compound, space group, method, result
Sr2Cu4GaGe3, #115, r²SCAN, interband imaginary permittivity ε″ at 3 eV 7.1; interband imaginary permittivity ε″ at 5 eV 7.5
SrMgRh, Pnma, r²SCAN, interband imaginary permittivity ε″ at 0.5 eV 59; interband imaginary permittivity ε″ at 0.75 eV 32; interband imaginary permittivity ε″ at 1 eV 25; interband imaginary permittivity ε″ at 1.25 eV 27; interband imaginary permittivity ε″ at 1.5 eV 22; interband imaginary permittivity ε″ at 2 eV 16
Sr2PdGa5, #63, r²SCAN, interband imaginary permittivity ε″ at 3 eV 13; interband imaginary permittivity ε″ at 5 eV 5.2
Ir4AlB3, #47, r²SCAN, interband imaginary permittivity ε″ at 3 eV 15; interband imaginary permittivity ε″ at 5 eV 11
PrIrGe2, #71, r²SCAN, interband imaginary permittivity ε″ at 3 eV 13; interband imaginary permittivity ε″ at 5 eV 11
Hf2Rh5Sb, #55, r²SCAN, interband imaginary permittivity ε″ at 3 eV 20; interband imaginary permittivity ε″ at 5 eV 12
Ag4ZnAl2, #166, r²SCAN, interband imaginary permittivity ε″ at 0.5 eV 85; interband imaginary permittivity ε″ at 0.75 eV 30; interband imaginary permittivity ε″ at 1 eV 19; interband imaginary permittivity ε″ at 1.25 eV 17; interband imaginary permittivity ε″ at 1.5 eV 8.3; interband imaginary permittivity ε″ at 2 eV 6.5
CaAg4Ge2, #65, r²SCAN, interband imaginary permittivity ε″ at 3 eV 7.4; interband imaginary permittivity ε″ at 5 eV 5.4
Nb2IrGa, Pmmm, r²SCAN, interband imaginary permittivity ε″ at 3 eV 22; interband imaginary permittivity ε″ at 5 eV 13
CoNiGa2, P4/mmm, r²SCAN, interband imaginary permittivity ε″ at 3 eV 9.7; interband imaginary permittivity ε″ at 5 eV 11
ZrTaNb, Imma, r²SCAN, interband imaginary permittivity ε″ at 0.5 eV 106; interband imaginary permittivity ε″ at 0.75 eV 44; interband imaginary permittivity ε″ at 1 eV 37; interband imaginary permittivity ε″ at 1.25 eV 34; interband imaginary permittivity ε″ at 1.5 eV 29; interband imaginary permittivity ε″ at 2 eV 30
Rh2TiIn, #123, r²SCAN, interband imaginary permittivity ε″ at 3 eV 20; interband imaginary permittivity ε″ at 5 eV 10
Ho2Ni2Sn, #127, r²SCAN, interband imaginary permittivity ε″ at 0.5 eV 52; interband imaginary permittivity ε″ at 0.75 eV 59; interband imaginary permittivity ε″ at 1 eV 29; interband imaginary permittivity ε″ at 1.25 eV 26; interband imaginary permittivity ε″ at 1.5 eV 27; interband imaginary permittivity ε″ at 2 eV 19
Sc2AgAl, P4/mmm, r²SCAN, interband imaginary permittivity ε″ at 3 eV 9.1; interband imaginary permittivity ε″ at 5 eV 7.1
Zr3Pt3ZnAl2, #38, r²SCAN, interband imaginary permittivity ε″ at 0.5 eV 25; interband imaginary permittivity ε″ at 0.75 eV 30; interband imaginary permittivity ε″ at 1 eV 26; interband imaginary permittivity ε″ at 1.25 eV 22; interband imaginary permittivity ε″ at 1.5 eV 24; interband imaginary permittivity ε″ at 2 eV 31
Mo8P5, Pm, r²SCAN, interband imaginary permittivity ε″ at 3 eV 21; interband imaginary permittivity ε″ at 5 eV 11
antiperovskite Ba3SnO, #221, r2SCAN+rVV10, interband imaginary permittivity ε″ at 0.5 eV 13; interband imaginary permittivity ε″ at 0.75 eV 12; interband imaginary permittivity ε″ at 1 eV 11; interband imaginary permittivity ε″ at 1.25 eV 10; interband imaginary permittivity ε″ at 1.5 eV 10; interband imaginary permittivity ε″ at 2 eV 12
CuAu, #221, r²SCAN, interband imaginary permittivity ε″ at 3 eV 5.9; interband imaginary permittivity ε″ at 5 eV 4.2
CaCrRuP2, #119, r²SCAN, interband imaginary permittivity ε″ at 3 eV 12; interband imaginary permittivity ε″ at 5 eV 8.5
LaIrSn5, #123, r²SCAN, interband imaginary permittivity ε″ at 0.5 eV 61; interband imaginary permittivity ε″ at 0.75 eV 41; interband imaginary permittivity ε″ at 1 eV 46; interband imaginary permittivity ε″ at 1.25 eV 40; interband imaginary permittivity ε″ at 1.5 eV 34; interband imaginary permittivity ε″ at 2 eV 29
Ba2Ag3GaGe4, #115, r²SCAN, interband imaginary permittivity ε″ at 3 eV 12; interband imaginary permittivity ε″ at 5 eV 6.2
Sc3Pd4In, R-3m, r²SCAN, interband imaginary permittivity ε″ at 3 eV 7.2; interband imaginary permittivity ε″ at 5 eV 14
CaYMgAl, #216, r²SCAN, interband imaginary permittivity ε″ at 0.5 eV 34; interband imaginary permittivity ε″ at 0.75 eV 75; interband imaginary permittivity ε″ at 1 eV 24; interband imaginary permittivity ε″ at 1.25 eV 20; interband imaginary permittivity ε″ at 1.5 eV 19; interband imaginary permittivity ε″ at 2 eV 19
Hf3C2S, #194, r²SCAN, interband imaginary permittivity ε″ at 3 eV 6.1; interband imaginary permittivity ε″ at 5 eV 8.9
Zr3Pd4P3, #62, r²SCAN, interband imaginary permittivity ε″ at 3 eV 17; interband imaginary permittivity ε″ at 5 eV 8.7
CrCuAl2, #123, r²SCAN, interband imaginary permittivity ε″ at 3 eV 18; interband imaginary permittivity ε″ at 5 eV 10
Sr2Pt4Ge3As, #115, r²SCAN, interband imaginary permittivity ε″ at 3 eV 6.7; interband imaginary permittivity ε″ at 5 eV 6.6
YCuGa, #187, r²SCAN, interband imaginary permittivity ε″ at 0.5 eV 44; interband imaginary permittivity ε″ at 0.75 eV 42; interband imaginary permittivity ε″ at 1 eV 31; interband imaginary permittivity ε″ at 1.25 eV 12; interband imaginary permittivity ε″ at 1.5 eV 16; interband imaginary permittivity ε″ at 2 eV 13
Au3Zn2Al, Cmmm, r²SCAN, interband imaginary permittivity ε″ at 3 eV 9.0; interband imaginary permittivity ε″ at 5 eV 3.0
Ni4Zn3Ga2, #12, r²SCAN, interband imaginary permittivity ε″ at 0.5 eV 50; interband imaginary permittivity ε″ at 0.75 eV 35; interband imaginary permittivity ε″ at 1 eV 18; interband imaginary permittivity ε″ at 1.25 eV 19; interband imaginary permittivity ε″ at 1.5 eV 15; interband imaginary permittivity ε″ at 2 eV 11
Sr2Pt3Ga4Ge, #115, r²SCAN, interband imaginary permittivity ε″ at 3 eV 6.6; interband imaginary permittivity ε″ at 5 eV 6.2
LaRh12B6, R-3m, r²SCAN, interband imaginary permittivity ε″ at 0.5 eV 98; interband imaginary permittivity ε″ at 0.75 eV 50; interband imaginary permittivity ε″ at 1 eV 41; interband imaginary permittivity ε″ at 1.25 eV 33; interband imaginary permittivity ε″ at 1.5 eV 30; interband imaginary permittivity ε″ at 2 eV 25